{"compound": "Mn6MoO12", "space_group": "R-3", "method": "DFT-r2SCAN", "net moment [μB/atom]": 0.00}
{"compound": "LaCuO3", "space_group": "C2/c", "method": "r²SCAN+U", "net moment [μB/atom]": 0.00}
{"compound": "alpha-plumbic oxide", "method": "DFT-r2SCAN", "net moment [μB/atom]": 0.00}
{"compound": "Pb6ZrO8", "space_group": "P21/c, monoclinic", "method": "SCAN", "net moment [μB/atom]": 0.00}
{"compound": "MgAuSb", "space_group": "F-43m, cubic", "method": "r²SCAN+rVV10", "net moment [μB/atom]": 0.00}
{"compound": "Rb4Ag3O2", "space_group": "P321", "method": "r²SCAN+rVV10", "remark": "the magnetic order is undecided", "net moment [μB/atom]": 0.00}
{"compound": "KSmO2", "space_group": "P63/mmc", "method": "r²SCAN+rVV10", "remark": "4f moments left out", "net moment [μB/atom]": 0.00}
{"compound": "RuIr2ZnGa2Ge2", "space_group": "Pnn2, orthorhombic", "method": "DFT-r2SCAN", "net moment [μB/atom]": 0.00}
{"compound": "KBa3Hf2Nb2O12", "space_group": "P-4m2", "method": "DFT-r2SCAN", "net moment [μB/atom]": 0.00}
{"compound": "Na2BaW2O8", "space_group": "R-3, rhombohedral", "method": "DFT-r2SCAN", "net moment [μB/atom]": 0.00}
{"compound": "GaNbO4", "space_group": "I41md", "method": "DFT-HSE06", "net moment [μB/atom]": 0.00}
{"compound": "CaDy14ZrSe6S18", "space_group": "C2, monoclinic", "method": "DFT-r2SCAN", "remark": "4f moments left out", "net moment [μB/atom]": 0.00}